Calculated properties

When rhombohedral ordered Mg0.5Zn0.5O (space group No. 166) (uniaxial strain ∥ [11-20]: +3%, transverse dimensions constant) is calculated with PBEsol (remark: without LO-TO splitting), the highest zone-center phonon is 592 cm-1.

We ran PBE on tetragonal Bi2MnCa (space group No. 129) and found that its magnetic moment is 0.00 μB/atom.

We ran HSE06 on rhombohedral GaInSc2O6 (space group No. 146) and found that its calculated smallest direct gap is 4.865 eV.

When TbPrNi2Zn (space group C2/m) is calculated with PBE, the volume is 20.2 Å³/atom.

When ZnO (uniaxially strained by -0.5% along [0001]) is calculated with HSE06@PBE, the calculated smallest direct gap is 2.462 eV. When unstrained ZnO (wurtzite, P63mc) is measured, the band gap is 3.2 eV.

We ran PBE on tetragonal Sc2LiNaSe4 (space group No. 123) and found that its volume is 21.2 Å³/atom.

We ran PBEsol on trigonal PbAg2AsI (space group No. 156) and found that its volume is 26.7 Å³/atom.

When rhombohedral AlRu2BiO6 (space group No. 146) is calculated with PBE, the density of states within about 0.2 eV of the Fermi level is 0.920 states/eV per atom.